DFT (r2SCAN) predicts that Y$_{2}$Mn$_{3}$Ge (R$\bar{3}$m) has a B$_{0}$ of 67 GPa.